Computed values

Formula  Symmetry  Case  Method  Remark  Result
Sr3Ag2Sc2O5S2  I4/mmm  electrons  HSE06+SOC  -  Seebeck coefficient at 900 K and a carrier concentration of 1e+18 cm⁻³ -552 uV/K; Seebeck coefficient at 900 K and a carrier concentration of 1e+19 cm⁻³ -354 uV/K; Seebeck coefficient at 900 K and a carrier concentration of 1e+20 cm⁻³ -167 uV/K
MgIn2Te2Se2  C2  electrons  r2SCAN+SOC  -  peak relaxation-time-normalized power factor at 300 K 3.4 ×10¹⁰ W/(m K² s); peak relaxation-time-normalized power factor at 600 K 13 ×10¹⁰ W/(m K² s); peak relaxation-time-normalized power factor at 900 K 26 ×10¹⁰ W/(m K² s)
W2SeS3  Pm  holes  r2SCAN+SOC  The undoped crystal's own electrons and holes change the coefficient by 10 μV/K or more up to 10¹⁸ per cm³ at 900 K, and the second set's often at heavier doping and lower temperature too. Those values hang on the gap, and on giving electrons and holes the same relaxation time. r2SCAN usually makes a gap too narrow. HSE06 gives these bands a gap of 1.39 eV  peak relaxation-time-normalized power factor at 300 K 5.2 ×10¹⁰ W/(m K² s); peak relaxation-time-normalized power factor at 600 K 16 ×10¹⁰ W/(m K² s); peak relaxation-time-normalized power factor at 900 K 28 ×10¹⁰ W/(m K² s)
milotaite (PdSbSe)  -  -  PBEsol+SOC  -  v_F,rms 0.43 ×10⁶ m/s; logarithmic moment ω_ln of the Eliashberg function 13 meV; root-mean-square phonon energy ħω_2 weighted by electron–phonon coupling 16 meV; electron-phonon coupling constant λ times mean square phonon energy 93 meV²; phonon energy at which the cumulative electron-phonon coupling λ(ω) reaches half its total 14 meV; phonon cutoff energy 24 meV
ZnBeSe2  Cm  -  r2SCAN  -  highest longitudinal-optic (LO) polar mode frequency 542 cm-1
AgPtAsS2  Cmc21  -  HSE06+SOC  -  intrinsic carrier density at 600 K 5.2e+16 cm⁻³; intrinsic carrier density at 900 K 1.2e+18 cm⁻³
Ti5GaAl4  P4/mmm  -  r2SCAN  -  TCR at 300 K 0.38 % per K; 77 K resistivity 2.1 uOhm cm; electrical resistivity ρ at 300 K of a 8 nm wire oriented along the most favourable of the three axes 21 uOhm cm; current-weighted average electron MFP ⟨ℓ⟩ at 300 K 5.9 nm; Drude lifetime τ_D at T = 300 K 12 fs; electron thermal conductivity k_e at 300 K (WF law) 42 W m-1 K-1
CuZn2Ta2O8  C2/c  -  r2SCAN  has imaginary modes; without LO-TO splitting  highest optical phonon frequency at Γ 845 cm-1